r2SCAN meta-GGA run on MnRuZn2 (space group I4/mmm) finished: magnetisation μ0M = 0.97 T, spin polarisation at the Fermi level = 12 %
r2SCAN meta-GGA run on Ti3Cu3N (space group Fd-3m, cubic) finished: magnetisation μ0M = 0.081 T, spin polarisation at the Fermi level = 33 %
r2SCAN meta-GGA run on Sc2CoNi (space group Fm-3m, cubic) finished: magnetisation μ0M = 0.20 T, spin polarisation at the Fermi level = 73 %
r²SCAN+rVV10 run on Rb3PaPu2Te6 (space group C2/m, monoclinic) finished: magnetisation μ0M = 0.30 T, spin polarisation at the Fermi level = 100 %